Calculated properties

compound  system  theory  remark  initial-state O 1s binding energy relative to the average for oxygen in the defect-free film [eV]  initial-state chemical shift of the O 1s XPS binding energy from the same atom's defect-free value [eV]
amorphous InGaZnO4 generated with a cooling rate of 3 K/ps  O atom (neighbours Ga at 1.85 Å (which has 4 O), In at 2.06 Å (5 O), In at 2.26 Å (5 O); 3.21 Å from the defect) at an O vacancy (charge 0; the missing O was bonded to 3 In and 1 Zn; nearest metals Zn at 1.7 Å, In at 1.8 Å, In at 2.6 Å, In at 3.1 Å and In at 3.3 Å)  DFT-r2SCAN  not checked against measurements; a learned potential made the glass; with the core hole its sign may differ  -0.06  -0.26